DFT results

## wurtzite ZnTe (P6_3mc, no. 186)
r2SCAN+rVV10 shifted to the HSE06 gap results
refractive index at 589 nm (across c): 2.95
refractive index at 589 nm (along c): 2.98
measured: ZnTe (F-43m): refractive index = 2.79 (at 1064 nm); ZnTe (cubic, point group -43m, F-43m): refractive index = 3.01 (single crystal, at 616 nm)